[optB86b-vdW] cubic HfRuNiAl (F-43m): lowest optical phonon at the zone centre (negative if imaginary) = 179.9 cm⁻¹
[rVV10] monoclinic BiSbTe₂S (P2/m): bulk modulus = 34 GPa
[BLYP] orthorhombic Y₂Ni₄Si₂AsP (Amm2): volume = 16 Å³ per atom
[PBEsol] V2GaC (P63/mmc): volume = 12 Å³ per atom